{"compound": "Hf3AlO", "space_group": "Cmcm", "method": "r²SCAN", "ΔHf [eV per atom]": -1.31}